Compound, Method, Remark, Computed Eg excluding tail states [eV]
As₁₆S₅₉.₆Sb₁₃Te₁₁.₄ glass, hybrid DFT (HSE06), a learned potential made the glass; the network and its density may be an artifact of the potential, 2.147
Ge₉S₅₅.₄Sb₁₃Te₂₂.₆ glass, r²SCAN+D3, a learned potential made the glass, 1.612
As₁₁Sb₁₃Se₅₇.₈Te₁₈.₂ glass, r²SCAN+D3, a learned potential made the glass; the network and its density may be an artifact of the potential, 1.332